DFT results

[optB88-vdW] PtSnTe4 (P2/m), Ga substituting for Sn (Ga_Sn), 1 in 4 (remark: doubtful: it includes the strain energy of another functional's geometry): substitution energy = -0.2 eV
[DFT (r2SCAN)] Re4As6S3 (R3m), Nb substituting for Re (next to 3 As, 3 Re and 3 S), 1 in 8 (remark: doubtful: it includes the strain energy of another functional's geometry): substitution energy = -0.2 eV